Simulation summary

compound, space group, method, result
Ni2RuSc6, "Immm, no. 71", r2SCAN, electronic DOS at the Fermi energy 0.78 per eV per atom
Ag8As, "I4/mmm, no. 139", r2SCAN, mean imaginary part of the interband dielectric function from 800 to 2500 nm 55
Y3Au, Cmcm, r2SCAN, formation energy per atom -0.5 eV per atom
MnO3W, "R-3, no. 148", r2SCAN+U, magnetization 0.59 T
AlPtSr, "P4/nmm, no. 129", r2SCAN, bare plasma frequency ωpl 5.00 eV; Fermi velocity vF (rms) 6.14 ×10⁵ m/s; interconnect figure of merit ρλ 13.0 ×10⁻¹⁶ Ω m²; smallest intraband plasma frequency 2.54 eV; highest plasma frequency ωp in any direction 5.85 eV; electrical resistivity times electron mean free path (ρ·λ) for transport along the best axis 9.64 ×10⁻¹⁶ Ω m²
La3Ni2Rh2Si4, "Immm, no. 71", r2SCAN, nearest-neighbour bond length d(Ni–Si) 2.35 Å; distance between nearest silicon atoms 2.40 Å; nearest-neighbour bond length d(Rh–Si) 2.42 Å; nearest-neighbour bond length d(La–Rh) 3.16 Å; nearest-neighbour bond length d(La–Si) 3.18 Å
PtGaO4, I41md, r2SCAN, ε1 at 633 nm 3.4; imaginary part of the dielectric function at 633 nm 1.9
BaLa4S5, C2/m, r2SCAN+rVV10, formation energy per atom -2.4 eV per atom